First-principles data

compound & space group & case & method & remark & result \\
\hline
MgZn3O4 & Pm & -1.5% uniaxial strain along [001] & GGA-PBEsol & - & lattice parameter a 5.215 Å; cell parameter along the b axis 3.278 Å; c-axis lattice parameter 5.525 Å; crystallographic density D_x 5.000 g/cc; average distance from each atom to its closest neighbor 1.968 Å; shortest bond length from O to its first coordination sphere 1.958 Å \\
monoclinic HfSn2Te6 & C2/m, No. 12 & - & HSE06+D3(BJ) & - & calculated bandgap 0.00 eV \\
monoclinic Pb2SnCdTe4 & C2/m, No. 12 & - & GGA-PBEsol & - & volume per atom 31.2 Å3/atom \\
Ge2N2O & Imm2 & +2% biaxial strain in the (100) plane, other dimensions held & GGA-PBEsol & - & electron band mass 0.33 m_0 \\
tetragonal Cs2InH5 & P4/mmm, No. 123 & - & r²SCAN+D3(BJ) & doubtful: it includes the strain energy of another functional's geometry & enthalpy of formation -0.19 eV atom⁻¹ \\
monoclinic C9H14I6N2O4 & P2_1, No. 4 & - & rVV10 & - & enthalpy of formation -0.35 eV atom⁻¹ \\
GdFeO3-type lanthanum titanium trioxide & - & -0.8% uniaxial strain along [001] & r²SCAN & - & maximum distance from O to its first-shell neighbors 2.016 Å; average strain perpendicular to the loading direction 0.292 % \\
GeTi2C2Sn & I-4m2 & - & GGA-PBEsol & - & density of states within about 0.2 eV of the Fermi energy 0.773 states/eV per atom \\
orthorhombic C2H6Cl5SeTa & Cmc2_1, No. 36 & +3.38% shear strain between [001] and [100] & PBE0 & - & calculated bandgap 3.98 eV \\
δ-tantalum mononitride & - & - & r²SCAN & - & elastic constant C44 53.18 GPa; ν_VRH 0.352; speed of sound (longitudinal, polycrystalline) 5.777 km s⁻¹; transverse acoustic velocity v_T in polycrystalline form 2.763 km s⁻¹; Debye temperature derived from elastic moduli 420.9 K \\
tetragonal AlMo8 & I4/mmm, No. 139 & - & GGA-PBEsol & - & B_0 253 GPa \\
monoclinic CsMgAlP2 & C2/m, No. 12 & on the lattice of CsCdAlP2 & HLE17 & - & calculated bandgap 2.26 eV \\
tetragonal Cu5Zn4In & P4/mmm, No. 123 & -1.6% uniaxial strain along [110] & MACE-MPA-0 (machine-learned potential) & - & strain energy per atom 1.026 meV/atom; stress along the uniaxial loading direction (positive for tension) -1.454 GPa \\
VS2H & R3m & +3% uniaxial strain along [1-100], other dimensions held & r²SCAN+D3(BJ) & doubtful & electron band mass 1.65 m_0 \\
monoclinic PbZrTi2O7 & P2_1/m, No. 11 & - & r²SCAN & - & volume per atom 13.0 Å3/atom \\
Co2PdNi2 & C2/m & - & PET-OMat-S (machine-learned potential) & - & B_0 179 GPa \\
hexagonal Pt5Au & P-62m, No. 189 & on the lattice of Pt5Cu & GGA-PBEsol & - & density of states within about 0.2 eV of the Fermi energy 1.605 states/eV per atom; isotropic shear modulus μ (Hill approximation) 69.43 GPa; aggregate Young's modulus Y (VRH) 195.3 GPa; elastic constant C11 464.9 GPa; elastic constant C12 318.2 GPa; elastic constant C13 266.3 GPa \\
rhombohedral CaZnSeTe & R3m, No. 160 & - & PET-MAD-S 1.6 (machine-learned potential) & doubtful: the cell is unstable against strain in DFT & elastic constant C11 45.63 GPa; elastic constant C12 22.18 GPa; elastic constant C13 24.76 GPa; elastic constant C33 85.93 GPa; elastic constant C44 -8.15 GPa \\
rhombohedral Ti4C3Sb & R-3m, No. 166 & - & PET-OMAD-S (machine-learned potential) & - & lowest zone-center optical phonon frequency (negative if imaginary) 92.13 cm-1 \\
Rb2AgCuTe2 & P-6m2 & on the lattice of K2AgCuTe2 & GGA-PBEsol & - & average distance from each atom to its closest neighbor 2.959 Å; average distance from the Rb site to its 12 nearest neighbors 3.602 Å \\
hexagonal CaCo3CuB & P6/mmm, No. 191 & -0.75% biaxial strain in the (0001) plane & GGA-PBEsol & - & lattice parameter a 4.955 Å; c-axis lattice parameter 6.846 Å; crystallographic density D_x 6.645 g/cc; average distance from each atom to its closest neighbor 2.225 Å; shortest bond length from Ca to its first coordination sphere 2.849 Å; maximum distance from Ca to its first-shell neighbors 3.423 Å \\
orthorhombic HfIr6Sn & Cmmm, No. 65 & Cmmm order & r²SCAN & - & volume per atom 15.4 Å3/atom \\
monoclinic Pd3Co7 & C2/m, No. 12 & - & GGA-PBEsol & - & density of states within about 0.2 eV of the Fermi energy 1.034 states/eV per atom; spin polarization P close to the Fermi level -72.68 %; maximum site-projected spin moment 1.819 μB \\
Pt2ZnSn4 & R-3m & - & OFR2 & - & volume per atom 21.4 Å3/atom \\
Ba2CuO3 & Immm & +2.4% uniaxial strain along [010] & r²SCAN & - & lattice parameter a 3.772 Å; cell parameter along the b axis 4.214 Å; c-axis lattice parameter 12.99 Å; crystallographic density D_x 6.212 g/cc; average distance from each atom to its closest neighbor 2.195 Å; shortest bond length from Cu to its first coordination sphere 1.906 Å \\
tetragonal YbH4As2 & I4_1/amd, No. 141 & - & GGA-PBEsol & 4f levels left out & directionally averaged hole effective mass (harmonic mean) 0.499 m_0 \\
Li2AgF3 & P-3m1 & at 3 GPa & LAK & doubtful: the cell isn't fully relaxed & energy at which optical absorption first reaches 10 per micrometre 4.426 eV; power reflection coefficient at 589 nm 6.692 %; RI at 589 nm 1.698; Im(ñ) at 589 nm 0.000; RI at 193 nm 1.597; Im(ñ) at 193 nm 0.595 \\
orthorhombic NbW3Mo & Fmm2, No. 42 & at 4 GPa & GGA-PBEsol & - & volume per atom 15.7 Å3/atom \\
monoclinic Zr2Sn3Se10 & C2/m, No. 12 & +1.6% uniaxial strain along [010], other dimensions held & rSCAN & - & calculated lowest direct bandgap 0.706 eV \\
rhombohedral Hf3VFe8 & R3m, No. 160 & - & PBEsol+DMFT & - & largest persistent d-electron local moment in the paramagnet 1.025 μB; maximum instantaneous local moment of a d shell 2.205 μB; mass enhancement m*/m 2.236 \\
SrAg6As2 & P4/mmm & at 3 GPa & LDA & - & volume per atom 18.1 Å3/atom \\
tetragonal LiBSe2 & I-42d, No. 122 & - & SevenNet-l3i5 (machine-learned potential) & - & enthalpy of formation -0.57 eV atom⁻¹ \\